Computed values

| Formula | Space group | Case | Theory | Result |
|---|---|---|---|---|
| Ag2ZnSiTe4 | #82 | - | r2SCAN meta-GGA | volume 29.9 Å³/atom |
| Be2CdZnSe2S2 | C2 | - | PET-MAD-S 1.6 (machine-learned potential) | formation enthalpy -0.93 eV/atom |
| Sc3CoIn2 | #123 | biaxially strained by +2.4% in the (110) plane, cell otherwise fixed | BEEF-vdW | calculated E_gap 0.00 eV |
| SrRu2GeAs | I4mm | - | r2SCAN meta-GGA | frequency of the lowest Γ-point optical mode (negative values denote imaginary frequencies) 116.9 cm-1 |
| Cs2PtF4Cl2 | #139 | uniaxial [001] strain of -1% | r2SCAN meta-GGA | frequency of the lowest Γ-point optical mode (negative values denote imaginary frequencies) 36.55 cm-1; mean high-frequency relative permittivity 2.720; long-wavelength refractive index n∞ averaged over polarisation directions 1.649; ne − no 0.170 |
| HfMoGe | Pnma | -1% biaxial strain in the (010) plane | HISS | electronic density of states near the Fermi level (within about 0.4 eV) 0.278 states/eV per atom; total energy per atom referenced to zero strain 2.808 meV per atom; half-trace of the in-plane stress tensor (compression negative) -2.847 GPa |
| Y3TiO | #221 | - | OFR2 | magnetic moment 0.44 μB per atom |
| VPdSb | #216 | at p = 2.5 GPa | r2SCAN meta-GGA | electronic density of states near the Fermi level (within about 0.2 eV) 0.740 states/eV per atom; mean Fermi velocity ⟨vF⟩ 2.156 10⁵ m/s; spin polarization near the Fermi level 83.77 %; largest local magnetic moment (spin contribution) 2.208 μB |
| LaPdGe2Si | #107 | biaxially strained by +2% in the (100) plane, cell otherwise fixed | MACE-MPA-0 (machine-learned potential) | frequency of the lowest Γ-point optical mode (negative values denote imaginary frequencies) 80.43 cm-1 |
| Si2GeSn | P3m1 | -3% biaxial strain in the (10-10) plane | WC | volume 23.4 Å³/atom |
| RbK2TeF | P4/mmm | - | WC | calculated E_gap 2.26 eV |
| ZrNi2P2 | I4/mmm | - | PBEsol+DMFT | maximum dynamically screened moment of a d shell in the paramagnetic state 0.013 μB; highest instantaneous on-site magnetic moment of the d electrons 0.952 μB; quasiparticle mass renormalisation 1.076 |
| Sr3Sc4O9 | #148 | - | r2SCAN meta-GGA | formation enthalpy -3.54 eV/atom |
| Be2Si2BiSb3 | #5 | - | MACE-MPA-0 (machine-learned potential) | formation enthalpy 0.18 eV/atom |
| Cu2TlAlSe2S2 | #1 | - | HSE06 hybrid DFT | calculated E_gap 1.07 eV |
| VTl2F4 | I4/mmm | +0.8% biaxial strain in the (001) plane | r2SCAN meta-GGA | perpendicular strain ε⊥ along the (001) normal -0.752 % |